| Crystal | Symmetry | Theory | Result |
|---|---|---|---|
| ordered Ba0.75Sr0.25TiO3 | I4mm, no. 107 | r²SCAN | refractive index for light polarized perpendicular to the c axis 2.383; n (E ∥ c) 2.252 |
| SrBiMnFeO6 | R3 | r2SCAN+U | average Sr vibrational frequency ωav 142 cm⁻¹; average Bi vibrational frequency ωav 93 cm⁻¹; average Mn vibrational frequency ωav 335 cm⁻¹; average Fe vibrational frequency ωav 251 cm⁻¹; average O vibrational frequency ωav 390 cm⁻¹ |